DFT results

We ran r2SCAN+U on Sr₃CoPdO₅ (C2/c, #15) and found that its net spin moment is 0.00 μB per atom.
We ran DFT (PBE) on C15 Laves phase BaPd₂ and found that its net spin moment is 0.00 μB per atom.
We ran r2SCAN meta-GGA on BaAg₂PbS₄ (I222, #23) and found that its net spin moment is 0.00 μB per atom.
We ran r2SCAN+rVV10 on 1T-WTe2 (P-3m1) and found that its net spin moment is 0.00 μB per atom.
We ran DFT (PBE) on Ta₅Os₂Cu (I4/mmm, #139) and found that its net spin moment is 0.00 μB per atom.
When KCN (R3̄m, #166) is calculated with r2SCAN meta-GGA, the net spin moment is 0.00 μB per atom.
We ran r2SCAN meta-GGA on CsMnVF6 (Imma) and found that its net spin moment is 0.00 μB per atom.
When NdCrO₄ (I4₁/amd, #141) is calculated with DFT (PBE) (remark: 4f moments left out), the net spin moment is 0.17 μB per atom.